We ran DFT (r2SCAN) on CoRhSi (space group Pnma) and found that its net magnetic moment μ is 0.46 μB/atom.
When AlFe2Ge (space group I4/mmm) is calculated with DFT (r2SCAN), the net magnetic moment μ is 0.00 μB/atom.
We ran DFT (r2SCAN) on ORuTi2 (space group P2_1/m) and found that its net magnetic moment μ is 0.00 μB/atom.
When In2NiO5Sr (space group Pbam) is calculated with r2SCAN+U (remark: the magnetic order is undecided), the net magnetic moment μ is 0.00 μB/atom.
We ran r2SCAN+rVV10 on O6Sn2Ta (space group P-31c) and found that its net magnetic moment μ is 0.00 μB/atom.
We ran DFT (r2SCAN) on FMgPSr (space group P6_3mc) and found that its net magnetic moment μ is 0.00 μB/atom.
We ran DFT (r2SCAN) on CdRuW5 (space group P4/nmm) and found that its net magnetic moment μ is 0.00 μB/atom.
We ran r2SCAN+rVV10 on Fe3Ni3Sb4 (space group P2/m) (remark: the magnetic order is undecided) and found that its net magnetic moment μ is 0.79 μB/atom.
We ran r2SCAN+U on CuO3Sm (space group Pnma) (remark: 4f moments left out) and found that its net magnetic moment μ is 0.00 μB/atom.
We ran r2SCAN+U on Mn3O4Sr (space group Pnma) and found that its net magnetic moment μ is 0.00 μB/atom.
We ran r2SCAN+U on O7V2W (space group Cm) and found that its net magnetic moment μ is 0.00 μB/atom.
We ran DFT (r2SCAN) on C2HfMgTi2 (space group P6_3/mmc) and found that its net magnetic moment μ is 0.00 μB/atom.
When FeO5PdSb (space group Imma) is calculated with r2SCAN+U+rVV10, the net magnetic moment μ is 0.00 μB/atom.
When La3Nb2Ge2 (space group Cmmm) is calculated with DFT (r2SCAN) (remark: the magnetic order is undecided), the net magnetic moment μ is 0.00 μB/atom.
When MgMn4Ge3 (space group P63/mmc) is calculated with DFT (r2SCAN), the net magnetic moment μ is 0.91 μB/atom.
We ran DFT (r2SCAN) on Co2PtSb (space group I-4m2) and found that its net magnetic moment μ is 0.78 μB/atom.